Calculated properties

K2PbCu(NO2)6 (No. 69) was studied in DFT (r2SCAN) (remark: without LO-TO splitting), where its highest-frequency Γ mode without LO–TO splitting equals 1391 cm^-1.
Sr3Pd7B2 (R-3m) was studied in DFT (r2SCAN), where its intrinsic resistivity at 300 K equals 22.0 μΩ cm.
Within r2SCAN+U, Ti3V2O9 (No. 15) is found to have a √⟨u²⟩ per Cartesian component for Ti at 298 K of 0.067 angstrom, a √⟨u²⟩ per Cartesian component for V at 298 K of 0.059 angstrom and a √⟨u²⟩ per Cartesian component for O at 298 K of 0.070 angstrom.
Within HSE06 + spin-orbit coupling, p-type conduction in ordered GeSe0.875S0.125 (No. 2) is found to have a maximum PF/τ at 300 K of 9.1 ×10¹⁰ W/(m K² s), a maximum PF/τ at 600 K of 22 ×10¹⁰ W/(m K² s) and a maximum PF/τ at 900 K of 35 ×10¹⁰ W/(m K² s).